Calculations on Ga2AlP3 in P63mc with AM05 yield an average volume per atom of 20.3 Å³ per atom.